With r2SCAN on r2SCAN+rVV10 geometries, we obtain for the reaction Si-CH3 + NH3 → Si-NH2 + CH4 of one molecule with one Si-CH3 bond in Si$_{30}$C$_{10}$O$_{55}$H$_{30}$ model of organosilicate glass (SiCOH) with a methyl-to-silicon ratio of 1:3 (attack at the Si of one SiO3C1 unit, 1.84 Å bond picked for low saddle-point energy, leaving C attached to 3 H and 1 Si at 107°, 113° and 114° to this bond) (remark: not checked against measurements; the glass is a bond-switching model) an insertion energy of the intact molecule from the gas phase to a site beside the bond in the empty glass of 0.17 eV.
With DD-r2SCAN, we obtain for Te on O's site in monoclinic HfO2 in P21/c (on the O site with 3 Hf neighbours at a mean 2.08 Å, net spin 0 μB at charge +2 and 1 μB at charge +1) (remark: it has rearranged away from the named sites; a lower electronic state was found; one charge is never the lowest (negative U); such values missed their lab check) a vertical emission energy for radiative electron capture at charge state +2 of 1.27 eV and an optical ionization energy (vertical) for electron detrapping from charge +1 of 4.84 eV.
With ωB97M-V/SMD//B3LYP-D4, we obtain for hydrolysis of the Si–N bond in the SiCN cluster model Si(OH)$_3$-NHSi(CH$_3$)$_3$ by H2O in aqueous solution (pure water, 3 explicit water molecules added, via the associative pathway) (remark: this method missed its lab check) a Gibbs free energy of association of the separated reactants into the reactant complex at 25 °C of 11.8 kJ/mol, a Gibbs free energy of the first transition state (Si-O bond formation and 2 H transfers) relative to the separated reactants at 25 °C of 82.2 kJ/mol, a G(adduct intermediate) − G(separated reactants) at 25 °C of 17.7 kJ/mol, a ΔG(isolated reactants → transition state 2) for cleavage of the Si–N bond at 25 °C of 22.5 kJ/mol and a Gibbs free energy of the product complex relative to the separated reactants at 25 °C of -20.6 kJ/mol.
Calculations on dissociative electron ionisation of an isolated IrF$_2$Cl$_2$ molecule giving neutral IrFCl$_2$, F⁺ and 2 outgoing electrons with CCSD(T)//ωB97X-D3(BJ) (remark: not checked against measurements) yield a thermodynamic threshold (T = 0 K) of 20.61 eV.